{"compound": "tetragonal CuPN2", "space_group": "I-42d", "system": "(001) biaxial strain, ε = -1.2%", "method": "r2SCAN", "onset of strong absorption (10 per μm) [eV]": 3.519, "reflectance at 589 nm [%]": 19.19, "refractive index at 589 nm": 2.559, "extinction coefficient at 589 nm": 0.000, "refractive index at 193 nm": 2.227, "extinction coefficient at 193 nm": 0.992}
{"compound": "monoclinic ZnN6", "space_group": "C2", "system": "at 6 gigapascals", "method": "vdW-DF2", "onset of strong absorption (10 per μm) [eV]": 3.374, "reflectance at 589 nm [%]": 16.79, "refractive index at 589 nm": 2.388, "extinction coefficient at 589 nm": 0.000, "refractive index at 193 nm": 0.750, "extinction coefficient at 193 nm": 1.952}
{"compound": "orthorhombic CuHSe", "space_group": "Ama2", "method": "HSE06", "onset of strong absorption (10 per μm) [eV]": 2.873, "reflectance at 589 nm [%]": 27.53, "refractive index at 589 nm": 3.201, "extinction coefficient at 589 nm": 0.143, "refractive index at 193 nm": 2.236, "extinction coefficient at 193 nm": 1.547}
{"compound": "orthorhombic Ag2HgSiS4", "space_group": "Pmn2_1", "system": "(001) biaxial strain, ε = -4.5%", "method": "GW (G0W0@PBEsol)", "onset of strong absorption (10 per μm) [eV]": 2.694, "reflectance at 589 nm [%]": 23.93, "refractive index at 589 nm": 2.908, "extinction coefficient at 589 nm": 0.133, "refractive index at 193 nm": 2.337, "extinction coefficient at 193 nm": 1.645}